{"compound": "defect chalcopyrite cadmium indium selenide", "space_group": "I-4, no. 82", "method": "r²SCAN+rVV10", "largest principal effective mass of holes [m0]": 0.83, "vertical energy spacing from the valence band edge to the next band below [eV]": 0.00, "smallest vertical gap to the next band up among states near the conduction band edge [eV]": 1.70, "minimum energy spacing between the highest and second-highest valence bands near the band edge [eV]": 0.00, "energy of the lowest opposite-spin conduction state above the conduction band minimum [eV]": 0.00, "abs(E_v↑ − E_v↓) [eV]": 0.00}
{"compound": "LiCaFeN2", "space_group": "P21/c", "method": "r²SCAN", "largest principal effective mass of holes [m0]": 3.86, "vertical energy spacing from the valence band edge to the next band below [eV]": 0.20, "smallest vertical gap to the next band up among states near the conduction band edge [eV]": 0.00, "minimum energy spacing between the highest and second-highest valence bands near the band edge [eV]": 0.00, "energy of the lowest opposite-spin conduction state above the conduction band minimum [eV]": 0.00, "abs(E_v↑ − E_v↓) [eV]": 0.00}
{"compound": "Na2KBO3", "space_group": "Pmmn, no. 59", "method": "r²SCAN", "largest principal effective mass of holes [m0]": 10.75, "vertical energy spacing from the valence band edge to the next band below [eV]": 0.20, "smallest vertical gap to the next band up among states near the conduction band edge [eV]": 2.67, "minimum energy spacing between the highest and second-highest valence bands near the band edge [eV]": 0.03}
{"compound": "Sr2CrOsO6", "space_group": "R-3", "method": "r²SCAN", "largest principal effective mass of holes [m0]": 2.18, "vertical energy spacing from the valence band edge to the next band below [eV]": 0.04, "smallest vertical gap to the next band up among states near the conduction band edge [eV]": 0.02, "minimum energy spacing between the highest and second-highest valence bands near the band edge [eV]": 0.01}